| Compound | Space group | Case | Functional | Remark | Distance from the Cu atom to its nearest neighbour, O (charge 0) [Å] | Displacement of the Cu atom from the lattice site (charge 0) [Å] |
|---|---|---|---|---|---|---|
| ZrSiO4 | I41/amd | Cu on Zr's site | r²SCAN | this charge state isn't settled | 2.02 | 0.39 |